Calculated properties

Formula, Space group, Case, Theory, Calculated band gap [eV]
Mn2CuGe, P4/mmm, moments aligned ↑↑↓↓, LDA, 0.0